First-principles data

[PBEsol+D3] ordered BiSbSe1.5Te1.5 (Cm, No. 8), Sn at the Bi position (Sn(Bi)) (next to 6 Se), 1 in 6 (remark: doubtful: the k-points may have missed a band edge, or a crossing of bands): calculated widest gap in the density of states around E_F = 0.279 eV, calculated gap between the highest occupied and lowest unoccupied levels = 0.000 eV
[HSE06@PBE] vacancy-ordered double perovskite cesium hexachloroplumbate(IV) (Fm-3m, No. 225), (110) face, 11.5 Å film: E_vac − E_VBM = 8.3 eV
[PBEsol] α-magnesium hydride (100) surface (P42/mnm, No. 136), 20.1 Å film: electron affinity = 2.9 eV
[PBE] Ga2AlAs3 (P2), Sb substituting for As (next to 2 Al and 2 Ga), 1 in 12: a-axis lattice constant = 5.803 Å, b-axis lattice constant = 5.800 Å, c lattice constant = 9.149 Å, mean distance between the dopant and its 4 nearest neighbours = 2.625 Å, volumetric strain based on volume per atom = 2.033 %
[r2SCAN+D3(BJ)] ordered Hf0.5Zr0.25Ti0.25NBr (Fmm2, No. 42): a-axis lattice constant = 7.039 Å, b-axis lattice constant = 8.099 Å, c lattice constant = 17.18 Å, density = 5.912 g/cc, average nearest-neighbor distance = 2.267 Å, average interlayer spacing = 8.590 Å
[PBE] InAlO3 (R32, No. 155), neutral In antisite on the Al site (In(Al)), 40-atom cell: mean outward NN displacement Δr around the defect = 0.168 Å, maximum host-atom displacement = 0.231 Å
[LDA] hexagonal sodium bismuthide (0001) surface (P63/mmc, No. 194), 14.0 Å film: workfunction = 3.9 eV
[PBEsol] silver(I) oxide, thin film exposing the (111) face, about 11 Å thick, with Se for the outermost O: E_vac − E_VBM = 5.1 eV